Calculated properties

- ordered Ge0.5Si0.5C [P-4m2], under uniaxial strain of +0.5% in the [001] direction: GFN1-xTB (tight binding) mean electron mass 0.39 electron masses
- NiCu2 [Immm]: DFT-r2SCAN density of states within about 0.2 eV of the Fermi level 0.522 states/eV per atom, mean Fermi velocity 5.063 10⁵ m/s